{"formula": "dissociation of adsorbed MoOCl₂ into adsorbed MoOCl and Cl on Mo(111)", "xc": "harmonic transition-state theory on optB88-vdW//rev-vdW-DF2", "remark": "the same calculation in rev-vdW-DF2 missed its lab check on barriers", "log10(k_f/s⁻¹) at 200 °C": 9.8, "log10(k_f/s⁻¹) at 300 °C": 10.3, "log10(k_f/s⁻¹) at 400 °C": 10.7, "log10 of the reverse rate constant in s⁻¹ at 300 °C, per site at unit coverages": 8.3}
{"formula": "reaction Rh(C2H4)2(Cp)* → Rh(cyclo[CCHCHCHCH])(C2H4)2* + H* on Rh(111) precovered with 12.7 H per nm²", "case": "supercell area of 1.57 nm²", "xc": "harmonic transition-state theory on RPBE//rev-vdW-DF2", "remark": "may be too fast, as any rise to the separated fragments isn't counted; the reactant is unbound in this method, so this means little", "log10(k_f/s⁻¹) at 200 °C": 10.1, "log10(k_f/s⁻¹) at 300 °C": 10.5, "log10(k_f/s⁻¹) at 400 °C": 10.8}
{"formula": "the reaction cyclo[C(CH2CH3)CH2CH2CH2CH2CH2]* → cyclo[C(CH2CH3)CH2CH2CH2CH2CH]* + H* on Ru(0001)", "xc": "harmonic transition-state theory on RPBE//rev-vdW-DF2", "log10(k_f/s⁻¹) at 200 °C": 8.5, "log10(k_f/s⁻¹) at 300 °C": 9.3, "log10(k_f/s⁻¹) at 400 °C": 9.8, "log10 of the reverse rate constant in s⁻¹ at 300 °C, per site at unit coverages": 3.6}
{"formula": "C₂H₂* → CHC* + H* on the Si-terminated Mo₃Si(110) surface", "xc": "harmonic transition-state theory on r2SCAN+rVV10//rev-vdW-DF2", "remark": "the same calculation in rev-vdW-DF2 missed its lab check on barriers", "log10(k_f/s⁻¹) at 200 °C": 5.0, "log10(k_f/s⁻¹) at 300 °C": 6.4, "log10(k_f/s⁻¹) at 400 °C": 7.4, "log10 of the reverse rate constant in s⁻¹ at 300 °C, per site at unit coverages": 10.5, "log10 of the reaction probability per gas-surface collision at 300 °C": 0.0}
{"formula": "CCH₂CH₂CCCH₂CHC* dissociation into CCH₂CH₂C* and CCH₂CHC* on Ir(211)", "xc": "harmonic transition-state theory on r2SCAN+rVV10//rev-vdW-DF2", "remark": "the same calculation in rev-vdW-DF2 missed its lab check on barriers", "log10(k_f/s⁻¹) at 200 °C": -1.2, "log10(k_f/s⁻¹) at 300 °C": 1.3, "log10(k_f/s⁻¹) at 400 °C": 3.0, "log10 of the reverse rate constant in s⁻¹ at 300 °C, per site at unit coverages": -3.1}
{"formula": "bond scission of adsorbed SiH₃CH₃ that gives CH₃* and SiH₃* on the Si-terminated (111) surface of NiSi₂", "xc": "harmonic transition-state theory on rev-vdW-DF2", "remark": "this method missed its lab check on barriers", "log10(k_f/s⁻¹) at 200 °C": -5.0, "log10(k_f/s⁻¹) at 300 °C": -2.1, "log10(k_f/s⁻¹) at 400 °C": 0.0, "log10 of the reverse rate constant in s⁻¹ at 300 °C, per site at unit coverages": -8.9, "log10 of the reaction probability per gas-surface collision at 300 °C": -14.7}
{"formula": "reaction Ni(Me-amd)* → Ni* + Me-amd* on Al/Ni-terminated NiAl(110)", "case": "Me-amd: N,N'-dimethylacetamidinate", "xc": "harmonic transition-state theory on rev-vdW-DF2", "remark": "this method missed its lab check on barriers; the saddle has no imaginary mode on a rigid slab", "log10(k_f/s⁻¹) at 200 °C": 7.7, "log10(k_f/s⁻¹) at 300 °C": 8.4, "log10(k_f/s⁻¹) at 400 °C": 9.0, "log10 of the reverse rate constant in s⁻¹ at 300 °C, per site at unit coverages": 10.2}
{"formula": "the reaction CCHCHCCHC* → CCHCHC* + CHC* on Si-terminated C54-TiSi2(111)", "xc": "harmonic transition-state theory on optB88-vdW//rev-vdW-DF2", "remark": "the same calculation in rev-vdW-DF2 missed its lab check on barriers; the surface itself rearranges", "log10(k_f/s⁻¹) at 200 °C": -4.7, "log10(k_f/s⁻¹) at 300 °C": -1.4, "log10(k_f/s⁻¹) at 400 °C": 0.8, "log10 of the reverse rate constant in s⁻¹ at 300 °C, per site at unit coverages": 3.9}
{"formula": "decomposition of chemisorbed or physisorbed SiF₂I to surface-bound SiFI and F on Ni/Si-terminated NiSi(111)", "xc": "harmonic transition-state theory on RPBE//rev-vdW-DF2", "log10(k_f/s⁻¹) at 200 °C": 3.6, "log10(k_f/s⁻¹) at 300 °C": 5.1, "log10(k_f/s⁻¹) at 400 °C": 6.2}
{"formula": "reaction tmm* → CH2C(CH)CH2* + H* on N-terminated ε-TaN(10-11)", "case": "tmm: trimethylenemethane", "xc": "harmonic transition-state theory on RPBE//rev-vdW-DF2", "log10(k_f/s⁻¹) at 200 °C": 4.2, "log10(k_f/s⁻¹) at 300 °C": 5.7, "log10(k_f/s⁻¹) at 400 °C": 6.8, "log10 of the reverse rate constant in s⁻¹ at 300 °C, per site at unit coverages": 3.2}
{"formula": "reaction Ti(cyclo[CCHCHCHCHCH])* → Ti* + cyclo[CCHCHCHCHCH]* on Si-terminated TiSi(210) (axes b < c < a)", "xc": "harmonic transition-state theory on rev-vdW-DF2", "remark": "this method missed its lab check on barriers", "log10(k_f/s⁻¹) at 200 °C": -9.7, "log10(k_f/s⁻¹) at 300 °C": -5.6, "log10(k_f/s⁻¹) at 400 °C": -2.7, "log10 of the reverse rate constant in s⁻¹ at 300 °C, per site at unit coverages": 10.8}
{"formula": "reaction Al(C2H5)(EtCp)* → Al(C2H5)* + (EtCp)* on Al/Ir-terminated IrAl(110)", "xc": "harmonic transition-state theory on r2SCAN+rVV10//rev-vdW-DF2", "remark": "the same calculation in rev-vdW-DF2 missed its lab check on barriers", "log10(k_f/s⁻¹) at 200 °C": 8.6, "log10(k_f/s⁻¹) at 300 °C": 9.5, "log10(k_f/s⁻¹) at 400 °C": 10.1, "log10 of the reverse rate constant in s⁻¹ at 300 °C, per site at unit coverages": 8.9}
{"formula": "dissociation of adsorbed SiH₃Cl into adsorbed SiH₃ and Cl on W(110)", "xc": "harmonic transition-state theory on optB88-vdW//rev-vdW-DF2", "remark": "the same calculation in rev-vdW-DF2 missed its lab check on barriers; it probably has a faster way to split; only an estimate, as no saddle converged", "log10(k_f/s⁻¹) at 200 °C": 10.9, "log10(k_f/s⁻¹) at 300 °C": 11.3, "log10(k_f/s⁻¹) at 400 °C": 11.6, "log10 of the reverse rate constant in s⁻¹ at 300 °C, per site at unit coverages": 4.6, "log10 of the reaction probability per gas-surface collision at 300 °C": 0.0}
{"formula": "formation of N(CH₃)₂* and SiH₂* from SiH₂N(CH₃)₂* on (101̄1)-oriented hexagonal MoSi₂ with a terminating Si layer", "xc": "harmonic transition-state theory on rev-vdW-DF2", "remark": "this method missed its lab check on barriers; the surface itself rearranges; further bonds break past the saddle", "log10(k_f/s⁻¹) at 200 °C": 9.5, "log10(k_f/s⁻¹) at 300 °C": 10.1, "log10(k_f/s⁻¹) at 400 °C": 10.5}
{"formula": "the reaction Al(N(CH3)2)(dmap)* → Al(N(CH3)2)* + dmap* on Al-terminated θ-CuAl2(001)", "case": "dmap: 1-dimethylamino-2-propoxide", "xc": "harmonic transition-state theory on r2SCAN+rVV10//rev-vdW-DF2", "remark": "the same calculation in rev-vdW-DF2 missed its lab check on barriers", "log10(k_f/s⁻¹) at 200 °C": -4.7, "log10(k_f/s⁻¹) at 300 °C": -1.5, "log10(k_f/s⁻¹) at 400 °C": 0.7, "log10 of the reverse rate constant in s⁻¹ at 300 °C, per site at unit coverages": -2.4}
{"formula": "reaction Ti(NH3)CpCl3* → Ti(HCl)(NH2)CpCl2* on N/Ti-terminated TiN(100)", "xc": "harmonic transition-state theory on r2SCAN+rVV10//rev-vdW-DF2", "remark": "the same calculation in rev-vdW-DF2 missed its lab check on barriers; probably too high; only an estimate, as no saddle converged", "log10(k_f/s⁻¹) at 200 °C": -16.9, "log10(k_f/s⁻¹) at 300 °C": -11.2, "log10(k_f/s⁻¹) at 400 °C": -7.2, "log10 of the reverse rate coefficient in s⁻¹ at 300 °C": -1.8}
{"formula": "CH₂NH₂* dissociation into CH₂* and NH₂* on Ni(111)", "xc": "harmonic transition-state theory on RPBE//rev-vdW-DF2", "log10(k_f/s⁻¹) at 200 °C": 1.3, "log10(k_f/s⁻¹) at 300 °C": 3.4, "log10(k_f/s⁻¹) at 400 °C": 4.9, "log10 of the reverse rate constant in s⁻¹ at 300 °C, per site at unit coverages": 2.5}
{"formula": "acac loss from adsorbed SiClOC(CH₃)(CHC(CH₃)(O)), giving acac* + SiCl*, on Co/Si-terminated CoSi(100)", "case": "acac: acetylacetonate", "xc": "harmonic transition-state theory on r2SCAN+rVV10//rev-vdW-DF2", "remark": "the same calculation in rev-vdW-DF2 missed its lab check on barriers; the saddle has no imaginary mode on a rigid slab; the slab's lower magnetic state isn't used", "log10(k_f/s⁻¹) at 200 °C": 7.1, "log10(k_f/s⁻¹) at 300 °C": 8.1, "log10(k_f/s⁻¹) at 400 °C": 8.9, "log10 of the reverse rate constant in s⁻¹ at 300 °C, per site at unit coverages": 10.8}
{"formula": "the reaction CH2C(C)CH2* → CH2CC* + CH2* on Al-terminated Al3Ta(110)", "xc": "harmonic transition-state theory on r2SCAN+rVV10//rev-vdW-DF2", "remark": "the same calculation in rev-vdW-DF2 missed its lab check on barriers", "log10(k_f/s⁻¹) at 200 °C": -1.7, "log10(k_f/s⁻¹) at 300 °C": 1.0, "log10(k_f/s⁻¹) at 400 °C": 2.8, "log10 of the reverse rate constant in s⁻¹ at 300 °C, per site at unit coverages": 4.2}
{"formula": "conversion of the ring species cyclo[CH(O)CH₂CHCHCHCH₂CH₂CH]* to cyclo[CH(O)CH₂CHCHCHCHCH₂CH]* with release of H* onto Cu(111)", "xc": "harmonic transition-state theory on rev-vdW-DF2", "remark": "this method missed its lab check on barriers", "log10(k_f/s⁻¹) at 200 °C": 7.0, "log10(k_f/s⁻¹) at 300 °C": 8.1, "log10(k_f/s⁻¹) at 400 °C": 8.9, "log10 of the reverse rate constant in s⁻¹ at 300 °C, per site at unit coverages": 8.1}
{"formula": "the reaction Ti(CH3)2* → Ti(CH2)(CH3)* + H* on Al-terminated Al3Ti(110)", "xc": "harmonic transition-state theory on r2SCAN+rVV10//rev-vdW-DF2", "remark": "the same calculation in rev-vdW-DF2 missed its lab check on barriers; the barrier may be too low, as DFT didn't follow the whole path", "log10(k_f/s⁻¹) at 200 °C": 5.0, "log10(k_f/s⁻¹) at 300 °C": 6.4, "log10(k_f/s⁻¹) at 400 °C": 7.3}
{"formula": "SiHF* → SiH* + F* on the Si-terminated CoSi₂(111) surface", "xc": "harmonic transition-state theory on r2SCAN+rVV10//rev-vdW-DF2", "remark": "the same calculation in rev-vdW-DF2 missed its lab check on barriers", "log10(k_f/s⁻¹) at 200 °C": 1.5, "log10(k_f/s⁻¹) at 300 °C": 3.5, "log10(k_f/s⁻¹) at 400 °C": 4.8, "log10 of the reverse rate constant in s⁻¹ at 300 °C, per site at unit coverages": 3.9}